Computed values

CaPdF₄ (space group I4/mcm, tetragonal) / r2SCAN+rVV10 / formation energy from the elements -2.8 eV/atom
Ba₃Al₃N₅ (space group C2/c, monoclinic) / DFT-r2SCAN / formation energy from the elements -1.2 eV/atom
ErCuSe₂ (space group P3m1, trigonal) / r2SCANh / formation energy from the elements -1.5 eV/atom
Mg₃MoO₆ (space group R3, rhombohedral) / DFT-r2SCAN / formation energy from the elements -2.6 eV/atom
Sc₄TeS₂ (space group R3̄m, rhombohedral) / r2SCAN+rVV10 / formation energy from the elements -1.6 eV/atom
SrCa2O3 (space group P-3m1) / DFT-HSE06 / formation energy from the elements -2.9 eV/atom
Ni8Pd3As4 (space group Fm-3m) / DFT-r2SCAN / formation energy from the elements -0.3 eV/atom
Y₂InGe₂ (space group P4/mbm, tetragonal) / optB86b-vdW / formation energy from the elements -0.8 eV/atom
Zr₂Te₃ (space group R3̄, rhombohedral) / DFT-r2SCAN / formation energy from the elements -1.1 eV/atom
ScTiN2 (space group C2/m) / DFT-r2SCAN / formation energy from the elements -2.1 eV/atom
BaZr(BO₃)₂ (space group R3̄c, rhombohedral) / r2SCAN+rVV10 / formation energy from the elements -3.2 eV/atom
MoP (space group Pnma) / DFT-r2SCAN / formation energy from the elements -0.6 eV/atom